{"formula": "reaction Ru(cod)(CO)3* → Ru(cyclo[CCH2CH2CHCHCH2CH2CH])(CO)3* + H* on Ru(0001) precovered with 1.3 cod per nm²", "case": "1.59 nm² cell, cod: 1,5-cyclooctadiene", "xc": "r²SCAN+rVV10//rev-vdW-DF2", "remark": "the same calculation in rev-vdW-DF2 missed its lab check on clean surfaces' barriers; only an estimate, as no saddle converged", "apparent activation barrier, referenced to the gas-phase reactant [eV]": -4.15, "coverage-induced shift of the transition-state energy from its clean-surface value, both relative to the gas phase [eV]": 0.28}
{"formula": "formation of HCO* and OH* from HCOOH* on molybdenum (110) precovered with CH2CHCH2 at an areal density of 2.7 × 10¹⁴ cm⁻²", "case": "slab area 1.12 × 10⁻¹⁴ cm² per cell", "xc": "RPBE//rev-vdW-DF2", "remark": "any barrier to entering the layer is left out", "apparent activation barrier, referenced to the gas-phase reactant [eV]": 0.04}
{"formula": "ordered Hf0.5Zr0.5O2", "sg": "#7", "case": "Si_{Hf}–N_{O} pair, polar orthorhombic phase, Hf and Zr in alternate (001) planes, charge +2, at a 4-fold site of O, C1 symmetry, atom: the defect's N, with 1 O, 1 Si and 1 Zr as neighbours", "xc": "r2SCAN", "on-site force constant along the stiffest axis (all other atoms fixed) [eV/Å²]": 31.6, "on-site force constant along the intermediate principal axis (all other atoms fixed) [eV/Å²]": 23.0, "lowest eigenvalue of the single-atom Hessian (all other atoms frozen) [eV/Å²]": 6.68}
{"formula": "the reaction Hf(CH3O)(MeCp)2(NH2)* → Hf(CH3O)(MeCp)2* + NH2* on Hf/N-terminated HfN(100)", "xc": "rev-vdW-DF2", "remark": "this method puts whole depositions too far uphill", "energy change of the surface reaction, each species adsorbed on its own [eV]": 0.52}
{"formula": "wurtzite GaN", "sg": "P63mc", "case": "Mn on Ga's site next to Si on Ga's site, charge 0, spin 5/2, about Cs symmetry, nucleus: N with 3 Ga at 1.90 to 1.91 Å and 1 Mn at 2.07 Å, 2.07 Å from the atom with the most spin, mean of 2 alike", "xc": "HSE06", "smallest-magnitude principal value of the ¹⁴N hyperfine tensor [MHz]": 0.81, "¹⁴N principal hyperfine coupling constant (middle by magnitude) [MHz]": 0.90, "¹⁴N hyperfine A-tensor eigenvalue with the largest absolute value [MHz]": 1.88, "core-polarization contribution to the ¹⁴N isotropic hyperfine coupling constant [MHz]": -0.32}
{"formula": "hydroxylated monoclinic ZrO2 (001) with a bridging OH density of 7.5 nm⁻²", "case": "reaction O-H* + TaCl5 → O-TaCl4* + HCl (first ligand exchange), simulation box cross-sectional area: 1.07 nm2", "xc": "r²SCAN+rVV10", "change in outward dipole moment per cell from the pre-reaction to the post-reaction surface (any gaseous product removed) [e Å]": -0.32}
{"formula": "the aqueous cleavage of the Si-Si bond of Si(SiH3)(OH)2-SiH3 (a cluster model of silicon) by HF2⁻", "case": "2 further explicit waters, etchant at 1 mol/L, associative path", "xc": "ωB97M-V/C-PCM//B3LYP-D4", "remark": "this method missed its lab check", "maximum Gibbs energy rise from the reactants or any minimum to a later transition state at 25 °C [kJ/mol]": 48.8, "log10 of the per-bond transition state theory rate in s⁻¹ at 25 °C in 1 M etchant": 4.2}
{"formula": "β-Ga2O3", "sg": "#12", "case": "point defect As_{Ga}, Ga sublattice position coordinated by 6 O atoms, mean separation 2.00 Å, total spin magnetization 1 μB (charge state +1), 0 μB (charge state 0), metastable state of the +1 defect", "xc": "HSE06", "remark": "one charge is never the lowest (negative U)", "(+/0) donor level above the valence band [eV]": 2.64, "donor ionization energy (+/0) [eV]": 1.57}
{"formula": "cubic Si", "sg": "#227", "case": "interstitial Ar at the perfect screw dislocation, Burgers vector 1/2⟨110⟩, line along ⟨110⟩, core structure: glide set, reconstructed with a double period, one defect per 15.4 Å of line", "xc": "r2SCAN", "remark": "this method missed its lab check; the core shifts or is rebuilt, so it depends on the defects' spacing", "dislocation binding energy for a Fermi level 0.21 eV above the valence band maximum, positive if attractive [eV]": 5.41, "dislocation binding energy for a Fermi level 0.57 eV above the valence band maximum, positive if attractive [eV]": 5.41}
{"formula": "amorphous ternary oxide containing indium and gallium in a mole ratio of 1 to 5", "case": "Ga atom (bonded to 5 O; 3.33 Å from the defect) at an O vacancy (charge +2; the missing O was bonded to 1 In and 2 Ga; nearest metals Ga at 2.2 Å, Ga at 2.4 Å, Ga at 2.8 Å, Ga at 2.8 Å and In at 2.9 Å)", "xc": "LAK on r²SCAN geometries", "remark": "such values missed their lab check; a learned potential made the glass", "⁷¹Ga quadrupolar coupling constant C_Q [MHz]": -22.4}
{"formula": "amorphous In-Zn oxide (In:Zn = 2:1)", "case": "In atom (bonded to 5 O at 2.05 to 2.23 Å), defect-free, quenched sample 3", "xc": "r²SCAN with semicore states", "remark": "such values missed their lab check, which had only other elements; a learned potential made the glass", "quadrupole coupling constant C_Q of ¹¹⁵In [MHz]": -246}
{"formula": "CH3N(CH2)CH3(ads) on NiAl(100) with Al termination", "xc": "RPBE//rev-vdW-DF2", "remark": "the same calculation in rev-vdW-DF2 missed its lab check", "formation energy taking CH4(g), NH3(g) and H2(g) as reference states [eV]": 2.68}